Computed values

When FeCo4Ga (C2/m) is calculated with r²SCAN, the electrons per atom (filled shells, Ga 4p) is 2.8 and the band centre from the Fermi level (filled shells, Ga 4p) is -4.42 eV.
We ran r²SCAN on B$_{2}$H$_{2}$In$_{2}$O$_{18}$P$_{4}$Rb$_{2}$ (P$\bar{1}$, No. 2) and found that its electrons per atom (filled shells, Rb 4p) is 6.0, its band centre from the valence band top (filled shells, Rb 4p) is -7.93 eV, its electrons per atom (filled shells, In 5s) is 0.5, its band centre from the valence band top (filled shells, In 5s) is -6.17 eV, its electrons per atom (filled shells, In 5p) is 0.8 and its band centre from the valence band top (filled shells, In 5p) is -4.46 eV.
We ran r²SCAN on Ru$_{3}$Sc$_{2}$W (Cmmm, No. 65) and found that its elastic constant (C44) is 93.3 GPa, its elastic constant (C55) is 83.4 GPa and its elastic constant (C66) is 120 GPa.
We ran r²SCAN+rVV10 on BiCaCs (P4/nmm, No. 129) and found that its energy above hull is 0.0 meV/atom, its cohesive energy is 2.77 eV/atom, its density is 4.76 g/cm³ and its formation energy with spin-orbit coupling is -0.906 eV/atom.